DFT results

Formula, Symmetry, System, Method, Remark, Result
TlFeSe2, C2/m, -, DFT (r2SCAN), not the ground state; doubtful, electronic density of states near the Fermi level (within about 0.2 eV) 0.615 states/eV per atom
LaYPd2In4, Amm2, "(010)-oriented surface, film 9.1 angstroms in thickness", DFT-PBEsol, doubtful, electronic density of states near the Fermi level (within about 0.2 eV) 0.545 states/eV per atom
AuAg6Zn2, -, "(110)-oriented slab, slab thickness of about 11 Å, surface indexed in the ordered cell", DFT (r2SCAN), -, electronic density of states near the Fermi level (within about 0.2 eV) 0.226 states/eV per atom
Sc2C, P-3m1, "(11-20) surface, 11.5 Å film", DFT (r2SCAN), -, electronic density of states near the Fermi level (within about 0.2 eV) 0.746 states/eV per atom
Sc3RhNi2, P4/mmm, "(110)-oriented surface, film 6.6 angstroms in thickness", DFT (LDA), -, electronic density of states near the Fermi level (within about 0.2 eV) 0.691 states/eV per atom
WCo3Al2, P4/mmm, -, PBEsol+SOC, -, electronic density of states near the Fermi level (within about 0.2 eV) 0.463 states/eV per atom
Nb2AuC, R3m, "(11-20)-oriented surface, film 6.2 angstroms in thickness", DFT-PBEsol, -, electronic density of states near the Fermi level (within about 0.2 eV) 0.484 states/eV per atom
Hf2Co2Au, P4/mbm, "(100)-oriented surface, film 3.5 angstroms in thickness", DFT (LDA), -, electronic density of states near the Fermi level (within about 0.2 eV) 1.055 states/eV per atom; largest atomic spin magnetic moment 0.633 μB